Simulation summary

[HSE06 hybrid DFT] rhombohedral NbCoO₃ in R3̄: formation enthalpy = -2.1 eV atom⁻¹
[DFT (PBEsol)] monoclinic Pb₆S₅Te in C2/m: formation enthalpy = -0.5 eV atom⁻¹
[SCAN+rVV10] tetragonal AlIn₄P₄As in I4̄m2: formation enthalpy = -0.4 eV atom⁻¹
[DFT-LDA] hexagonal InY₂N in P6₃/mmc (remark: doubtful: it includes the strain energy of another functional's geometry): formation enthalpy = -1.3 eV atom⁻¹
[MS-PBEl] RbLiCu2Br4 in I222: formation enthalpy = -1.0 eV atom⁻¹
[HSE06 hybrid DFT] cubic RuV₃ in Pm3̄n (remark: doubtful: it includes the strain energy of another functional's geometry): formation enthalpy = -0.4 eV atom⁻¹
[DFT (PBEsol)] tetragonal Al₅PtCd in P4/mmm: formation enthalpy = -0.2 eV atom⁻¹
[MACE-MPA-0 (machine-learned potential)] orthorhombic CuCe₂O₄ in Cmce: formation enthalpy = -2.7 eV atom⁻¹
[PET-OMAD-S (machine-learned potential)] WNbAs2P2 in Cm: formation enthalpy = -0.5 eV atom⁻¹
[PET-MAD-S 1.6 (machine-learned potential)] trigonal ordered Sn₀.₁₂₅Ge₀.₇₅Si₀.₁₂₅ in P3m1: formation enthalpy = 0.1 eV atom⁻¹
[r2SCAN meta-GGA] tetragonal ordered LaIn₀.₅Ga₀.₅ in P4/mmm: formation enthalpy = -0.6 eV atom⁻¹
[r²SCAN-L] SbAu3 in Pmmn (remark: doubtful: it includes the strain energy of another functional's geometry): formation enthalpy = 0.1 eV atom⁻¹
[DFT (PBEsol)] monoclinic ordered Sn₀.₅Si₀.₅O₂ in P2/c: formation enthalpy = -2.2 eV atom⁻¹
[HSE06 hybrid DFT] YAuP2 in I-4m2: formation enthalpy = -0.8 eV atom⁻¹
[r2SCAN meta-GGA] tetragonal SnMgK₂S₄ in I4̄2m: formation enthalpy = -1.3 eV atom⁻¹
[SCAN+rVV10] MgRuZn in Imma (remark: doubtful: it includes the strain energy of another functional's geometry): formation enthalpy = -0.2 eV atom⁻¹